Computed values

[LAK on r2SCAN geometries] a-InGaZnO4 model prepared by cooling at 270 K/ps, Ga atom (bonded to 4 O; 3.47 Å from the defect) at an O vacancy holding one H (charge -1; as H on metal; the missing O was bonded to 1 In and 3 Zn; nearest metals In at 1.6 Å, In at 1.8 Å, Zn at 2.0 Å, Zn at 3.6 Å and In at 3.9 Å) (remark: such values missed their lab check; a learned potential made the glass; metals trap two of the electrons, and in HSE06 such forms are almost never as stable as charge +1; includes a lasting rearrangement of the glass): ⁷¹Ga quadrupole coupling constant (C_Q) = -10.8 MHz
[LAK on r2SCAN geometries] amorphous Ga-Zn mixed oxide with a molar Ga-to-Zn ratio of 5:1, Ga atom (bonded to 4 O; 3.39 Å from the defect) at an O vacancy holding two H (charge 0; as two H on metals; the missing O was bonded to 3 Ga; nearest metals Ga at 1.6 Å, Ga at 2.0 Å, Ga at 2.1 Å, Ga at 3.5 Å and Ga at 3.5 Å) (remark: such values missed their lab check; a learned potential made the glass): ⁷¹Ga quadrupole coupling constant (C_Q) = 22.9 MHz
[LAK on r2SCAN geometries] amorphous InGaZnO_x (In/Ga/Zn molar ratio 1/1/2), Ga atom (bonded to 5 O; 3.65 Å from the defect) at interstitial H (charge -1; as a hydroxyl; nearest metals Zn at 2.4 Å, Zn at 2.4 Å, Zn at 2.5 Å, Ga at 2.8 Å and In at 3.0 Å) (remark: such values missed their lab check; a learned potential made the glass; it may ionize in a larger cell; metals trap two of the electrons, and in HSE06 such forms are almost never as stable as charge +1): ⁷¹Ga quadrupole coupling constant (C_Q) = -17.0 MHz
[HSE06 on r2SCAN geometries] amorphous In-Ga-Zn oxide (In:Ga:Zn = 1:3:2), Ga atom (with a share of the trapped electrons; neighbours O at 1.85, 1.89 and 1.97 Å; nearest metal In at 2.64 Å; 1.71 Å from the defect) at an O vacancy (charge 0; the missing O was bonded to 3 In and 1 Ga; nearest metals Ga at 1.7 Å, In at 2.2 Å, In at 2.5 Å, In at 2.6 Å and Zn at 3.1 Å) (remark: such values missed their lab check; a learned potential made the glass; the sign means little, as η is near 1): ⁷¹Ga quadrupole coupling constant (C_Q) = -24.8 MHz, quadrupolar asymmetry parameter η_Q = 0.99
[DFT (r2SCAN)] amorphous InGaZnO_x (In/Ga/Zn molar ratio 1/1/4), Ga atom (with a share of the trapped electrons; neighbours O at 1.81, 1.87 and 1.88 Å; nearest metal Ga at 2.71 Å; 1.64 Å from the defect) at an O vacancy (charge 0; the missing O was bonded to 2 Ga and 1 Zn; nearest metals Ga at 1.4 Å, Ga at 1.6 Å, Zn at 1.7 Å, Ga at 3.1 Å and Ga at 3.5 Å) (remark: such values missed their lab check; a learned potential made the glass; the sign means little, as η is near 1): ⁷¹Ga quadrupole coupling constant (C_Q) = -9.5 MHz, quadrupolar asymmetry parameter η_Q = 0.97
[DFT (r2SCAN)] amorphous InGaZnO_x (In/Ga/Zn molar ratio 1/4/1), Ga atom (bonded to 4 O; 3.44 Å from the defect) at an O vacancy holding one H (charge -1; as H on metal; the missing O was bonded to 1 In and 2 Ga; nearest metals Ga at 1.5 Å, In at 1.6 Å, Ga at 2.3 Å, Ga at 3.3 Å and Zn at 3.6 Å) (remark: such values missed their lab check; a learned potential made the glass; metals trap two of the electrons, and in HSE06 such forms are almost never as stable as charge +1; the sign means little, as η is near 1): ⁷¹Ga quadrupole coupling constant (C_Q) = 4.4 MHz, quadrupolar asymmetry parameter η_Q = 0.95
[DFT (r2SCAN)] amorphous In-Ga mixed oxide with a molar In-to-Ga ratio of 3:1, Ga atom (bonded to 4 O; 3.39 Å from the defect) at an O vacancy holding one H (charge +1; as H on metal; the missing O was bonded to 3 In and 1 Ga; nearest metals Ga at 1.7 Å, In at 2.2 Å, In at 2.5 Å, Ga at 3.3 Å and In at 3.4 Å) (remark: such values missed their lab check; a learned potential made the glass): ⁷¹Ga quadrupole coupling constant (C_Q) = 20.8 MHz, quadrupolar asymmetry parameter η_Q = 0.37
[HSE06 on r2SCAN geometries] Ga2O3 with an amorphous structure, Ga atom (with a share of the trapped electrons; neighbours O at 1.88, 1.94 and 1.95 Å; nearest metal Ga at 2.43 Å; 3.97 Å from the defect) at interstitial H (charge -1; as a hydroxyl; nearest metals Ga at 2.4 Å, Ga at 2.4 Å, Ga at 2.5 Å, Ga at 2.8 Å and Ga at 3.2 Å) (remark: such values missed their lab check; a learned potential made the glass; metals trap two of the electrons, and in HSE06 such forms are almost never as stable as charge +1; includes a lasting rearrangement of the glass): ⁷¹Ga quadrupole coupling constant (C_Q) = -27.9 MHz, quadrupolar asymmetry parameter η_Q = 0.53
[DFT (r2SCAN)] amorphous In-Ga mixed oxide with a molar In-to-Ga ratio of 1:2, Ga atom (bonded to 4 O; to 5 O without the defect; 3.67 Å from the defect) at an O vacancy holding two H (charge +2; as one H on metal and a hydroxyl; the missing O was bonded to 4 Ga; nearest metals Ga at 1.8 Å, Ga at 2.0 Å, Ga at 2.2 Å, Ga at 2.2 Å and Ga at 3.3 Å) (remark: such values missed their lab check; a learned potential made the glass): ⁷¹Ga quadrupole coupling constant (C_Q) = -11.3 MHz, quadrupolar asymmetry parameter η_Q = 0.48
[HSE06 on r2SCAN geometries] amorphous In-Ga-Zn oxide (In:Ga:Zn = 1:2:1), Ga atom (bonded to 5 O at 1.90 to 1.95 Å), defect-free, quenched sample 3 (remark: such values missed their lab check; a learned potential made the glass): ⁷¹Ga quadrupole coupling constant (C_Q) = 23.4 MHz
[LAK on r2SCAN geometries] amorphous InGaZnO_x (In/Ga/Zn molar ratio 10/1/1), Ga atom (bonded to 6 O; 2.61 Å from the defect) at interstitial H (charge -1; as a hydroxyl; nearest metals In at 2.6 Å, Ga at 2.6 Å, Ga at 2.8 Å, In at 2.8 Å and In at 3.1 Å) (remark: such values missed their lab check; a learned potential made the glass; it may ionize in a larger cell; metals trap two of the electrons, and in HSE06 such forms are almost never as stable as charge +1; includes a lasting rearrangement of the glass; the sign means little, as η is near 1): ⁷¹Ga quadrupole coupling constant (C_Q) = -10.9 MHz
[LAK on r2SCAN geometries] amorphous Ga-Zn oxide (Ga:Zn = 1:5), Ga atom (bonded to 5 O; to 4 O without the defect; 3.64 Å from the defect) at an O vacancy holding one H (charge -1; as H on metal; the missing O was bonded to 2 Ga and 1 Zn; nearest metals Ga at 1.7 Å, Zn at 1.8 Å, Ga at 2.5 Å, Zn at 3.1 Å and Zn at 3.3 Å) (remark: such values missed their lab check; a learned potential made the glass; metals trap two of the electrons, and in HSE06 such forms are almost never as stable as charge +1): ⁷¹Ga quadrupole coupling constant (C_Q) = -26.6 MHz
[LAK on r2SCAN geometries] amorphous In-Ga mixed oxide with a molar In-to-Ga ratio of 1:5, Ga atom (bonded to 5 O; to 4 O without the defect; 2.39 Å from the defect) at interstitial H (charge -1; as a hydroxyl; nearest metals Ga at 2.4 Å, Ga at 2.7 Å, In at 2.7 Å, Ga at 2.9 Å and Ga at 3.6 Å) (remark: such values missed their lab check; a learned potential made the glass; metals trap two of the electrons, and in HSE06 such forms are almost never as stable as charge +1; includes a lasting rearrangement of the glass): ⁷¹Ga quadrupole coupling constant (C_Q) = -8.1 MHz
[LAK on r2SCAN geometries] amorphous InGaZnO_x (In/Ga/Zn molar ratio 1/3/6), Ga atom (bonded to 4 O at 1.81 to 1.93 Å), quenched structure 3, no defects (remark: such values missed their lab check; a learned potential made the glass): ⁷¹Ga quadrupole coupling constant (C_Q) = 23.2 MHz
[HSE06 on r2SCAN geometries] amorphous InGaZnO_x (In/Ga/Zn molar ratio 2/1/1), Ga atom (bonded to 4 O at 1.84 to 1.89 Å), quenched structure 6, no defects (remark: such values missed their lab check; a learned potential made the glass): ⁷¹Ga quadrupole coupling constant (C_Q) = -12.5 MHz
[DFT (r2SCAN)] amorphous In-Ga mixed oxide with a molar In-to-Ga ratio of 1:1, Ga atom (bonded to 5 O; to 4 O without the defect; 2.58 Å from the defect) at interstitial H (charge -1; as H on metal; nearest metals In at 1.9 Å, In at 2.0 Å, Ga at 2.6 Å, In at 2.9 Å and Ga at 3.4 Å) (remark: such values missed their lab check; a learned potential made the glass; usually not the lowest form at this charge; includes a lasting rearrangement of the glass): ⁷¹Ga quadrupole coupling constant (C_Q) = -9.9 MHz, quadrupolar asymmetry parameter η_Q = 0.43
[DFT (r2SCAN)] amorphous InGaZnO_x (In/Ga/Zn molar ratio 2/1/2), Ga atom (bonded to 5 O; 3.86 Å from the defect) at interstitial H (charge -1; as a hydroxyl; nearest metals Zn at 2.3 Å, In at 2.5 Å, Zn at 2.5 Å, In at 2.6 Å and Ga at 2.7 Å) (remark: such values missed their lab check; a learned potential made the glass; it may ionize in a larger cell; metals trap two of the electrons, and in HSE06 such forms are almost never as stable as charge +1; includes a lasting rearrangement of the glass): ⁷¹Ga quadrupole coupling constant (C_Q) = -20.2 MHz, quadrupolar asymmetry parameter η_Q = 0.84
[LAK on r2SCAN geometries] amorphous InGaZnO_x (In/Ga/Zn molar ratio 4/2/3), Ga atom (bonded to 4 O at 1.83 to 1.90 Å) (the lower in coupling of 2 such), quenched structure 3, no defects (remark: such values missed their lab check; a learned potential made the glass; the sign means little, as η is near 1): ⁷¹Ga quadrupole coupling constant (C_Q) = 8.5 MHz
[HSE06 on r2SCAN geometries] amorphous InGaZnO_x (In/Ga/Zn molar ratio 3/1/1), Ga atom (bonded to 4 O; 3.76 Å from the defect) at an O vacancy (charge +2; the missing O was bonded to 2 In and 2 Zn; nearest metals Zn at 2.2 Å, Zn at 2.7 Å, In at 2.9 Å, Ga at 3.1 Å and Ga at 3.1 Å) (remark: such values missed their lab check; a learned potential made the glass): ⁷¹Ga quadrupole coupling constant (C_Q) = 23.8 MHz
[r2SCAN with semicore states] amorphous InGaZnO_x (In/Ga/Zn molar ratio 2/2/1), Ga atom (bonded to 4 O at 1.81 to 1.87 Å) (the lower in coupling of 2 such), quenched structure 3, no defects (remark: such values missed their lab check; a learned potential made the glass): ⁷¹Ga quadrupole coupling constant (C_Q) = -17.4 MHz